Computed values

Task: estimate the HSE result for Sb migration by the interstitial mechanism in BN (F-43m) (zinc-blende, charge +3) (remark: r2SCAN's barrier changed by -0.38 eV from the smaller supercell to the larger, so it may not be converged in the cell's size).
Answer: 3D migration barrier 6.29 eV